Computed values

Compound, Case, Theory, Remark, Result
gas-phase reaction Ru(MeCp)(dmpd) + NH3 → Ru(MeCp)(NH2) + Hdmpd, "dmpd: 2,4-dimethylpentadienyl", PBE0-D3(BJ), not checked against measurements, reaction enthalpy at 298 K 213.7 kJ/mol; reaction entropy at 298 K and 1 bar 71 J/(mol K)
the gas-phase reaction Zn(NMe2)2 → ZnH(NMe2) + MeN=CH2, -, ωB97M(2)//PBE0-D3(BJ), not checked against measurements, reaction enthalpy at 298 K 95.9 kJ/mol
the gas-phase insertion SiH2I2 + SiCl2 → SiHCl2SiHI2, -, PBE0-D3(BJ)//ωB97X-D3(BJ), -, reaction enthalpy at 298 K -160.4 kJ/mol
gas-phase reaction Hf(CH3O)3Cp + Si(OH)(NH2)3 → Hf(OSi(NH2)3)(CH3O)2Cp + CH3OH, second reactant: a molecular model of a silanol on nitride; surface modeled: silicon nitride, r2SCAN-D4//ωB97X-D3(BJ), not checked against measurements, reaction enthalpy at 298 K -19.1 kJ/mol
gas-phase proton-transfer reaction AlF3 + CH3OH → Al(CH3O)F2 + HF, -, PBE0-D3(BJ)//ωB97X-D3(BJ), -, reaction enthalpy at 298 K 40.1 kJ/mol
the gas-phase reaction SiF3CH3 → CH3 + SiF3, -, r2SCAN+rVV10//PBE0-D3(BJ), -, reaction enthalpy at 298 K 399.3 kJ/mol
gas-phase reaction Cu(hfac)(vtms) → Cu(vtms) + hfac, "hfac: hexafluoroacetylacetonate, vtms: vinyltrimethylsilane, SiC5H12", PBE0-D3(BJ), not checked against measurements, reaction enthalpy at 298 K 487.8 kJ/mol; reaction entropy at 298 K and 1 bar 231 J/(mol K)
gas-phase reaction Al(N(CH3)2)2(Me-amd) → Al(N(CH3)2)(Me-amd) + N(CH3)2, "Me-amd: N,N'-dimethylacetamidinate", RPBE//PBE0-D3(BJ), not checked against measurements, reaction enthalpy at 298 K 315.8 kJ/mol